{"compound": "gallium nitride", "system": "defect pair of substitutional In on the Ga site and a N-site vacancy, charge +2, spin 1/2, about Cs symmetry, nucleus: Ga with 4 N at 1.92 to 1.95 Å, 3.22 Å from the atom with the most spin", "method": "r²SCAN on HSE06 geometries", "remark": "rough, as it's sensitive to the k-mesh; the isotropic part lacks core polarization; in a test radical the isotropic part was over 25% off the all-electron value", "Fermi contact term for ⁶⁹Ga [MHz]": 23.2, "⁶⁹Ga anisotropic hyperfine parameter b (A∥ = a + 2b) [MHz]": 0.92}
{"compound": "cyclo-C(O)CCHCHCHCH adsorbed on Ir(100)", "method": "rev-vdW-DF2", "q_ads (Bader) [e]": -0.55, "ΔWF on adsorption, 1.19 nm² per adsorbate [eV]": -0.81, "highest harmonic vibrational frequency of the adsorbate [cm-1]": 3081}
{"compound": "baddeleyite-type hafnium oxide", "system": "defect pair of substitutional S on the O site and substitutional Sn on the Hf site, charge +1, spin 1/2, on the O site with 3 Hf at a mean 2.08 Å, about C1 symmetry, nucleus: S with 1 Sn at 2.33 Å, 2 O at 2.37 to 2.61 Å and 3 Hf at 2.48 to 2.88 Å, part of the defect and with the most spin", "method": "HSE06", "remark": "this charge is never the stable one; the isotropic part lacks core polarization", "³³S Fermi contact hyperfine coupling [MHz]": 28.5, "anisotropic ³³S hyperfine parameter b (A∥ = a + 2b) [MHz]": 51.2}
{"compound": "carbon", "space_group": "#227", "system": "defect pair of substitutional Si and the C self-interstitial, charge +1, spin 1/2, about Cs symmetry, nucleus: C with 3 C at 1.30 to 1.40 Å, part of the defect, 1.3 Å from the atom with the most spin", "method": "HSE06", "¹³C isotropic hyperfine parameter a_iso [MHz]": -20.5, "dipolar part of the ¹³C hyperfine interaction, (A∥ − A_iso)/2 [MHz]": -2.26, "integrated spin magnetization in the atom's Voronoi volume [electrons]": 0.005, "s-orbital spin population in the atom's PAW sphere [electrons]": -0.003, "atomic p spin population ρp (PAW sphere) [electrons]": -0.006}